Simulation summary

formula & space group & case & method & average volume per atom [Å³/atom] \\
\hline
α-Rh$_2$As & - & - & PBEsol & 15.2 \\
Zr2RuIn & P4/mmm & at 4 GPa & r²SCAN & 19.3 \\
epsilon-InSe & P-6m2 & at 4 GPa & rev-vdW-DF2 & 26.8 \\
PtLaP & P$\bar{6}$m2, no. 187 & - & PBEsol & 20.6 \\
zinc tin trioxide (ZnSnO$_3$) & Amm2, no. 38 & - & rigid-ion Morse (force field) & 16.6 \\
Li2ThSnSe4 & P2/m & -3% biaxial strain in the (001) plane & PET-OMat-S+D3(BJ) (machine-learned potential) & 22.8 \\
Sn$_2$ScLiO$_6$ & R3, no. 146 & - & PBEsol & 11.5 \\
PbHgSe$_2$ & P$\bar{4}$m2, no. 115 & +3% equibiaxial strain in (110) & PET-OMat-S (machine-learned potential) & 35.9 \\
Al8P4As3Sb & P3m1 & - & HSE06 & 22.3 \\
Co$_3$Si$_2$ & R$\bar{3}$m, no. 166 & - & r2SCAN+rVV10 & 11.6 \\
ZnGeIn$_4$O$_8$ & R3m, no. 160 & - & LDA & 12.9 \\
Ag$_2$SrS$_2$ & I4$_1$/amd, no. 141 & uniaxially strained by -1% along [110] & r²SCAN & 23.8 \\
1T-silicon ditelluride & - & - & BEEF-vdW & 29.4 \\
WVGeSi3 & Cm & - & PBEsol & 13.4 \\
AlZnSr$_4$ & P4/mmm, no. 123 & - & SCAN+rVV10 & 37.3 \\
Fe$_4$Y$_2$Si$_3$Ge & Amm2, no. 38 & -2.4% equibiaxial strain in (001) & PBEsol & 14.4 \\
Li$_2$RbKS$_2$ & P4mm, no. 99 & - & PET-MAD-S 1.6 (machine-learned potential) & 22.7 \\
Si$_2$Se$_3$O & C2, no. 5 & - & r²SCAN & 23.8 \\
ordered In$_{0.25}$Al$_{0.75}$As & Pmm2, no. 25 & - & PBEsol+D3(BJ) & 23.7 \\
GaPtRhHf & I$\bar{4}$m2, no. 119 & - & HSE06 & 15.7 \\
Cu$_2$SiS$_3$ & Cmc2$_1$, no. 36 & -3% equibiaxial strain in (001) & vdW-DF & 18.6 \\
ordered Sn$_{0.125}$Ge$_{0.625}$Si$_{0.25}$ & I$\bar{4}$, no. 82 & - & r²SCAN & 23.3 \\
MgZnSn2Sb4 & I-4 & at 4.5 GPa & PET-OMat-S (machine-learned potential) & 31.1 \\
Si$_3$Ge$_2$Sn & P3m1, no. 156 & uniaxially strained by -2.4% along [0001] & SCAN+rVV10 & 22.5 \\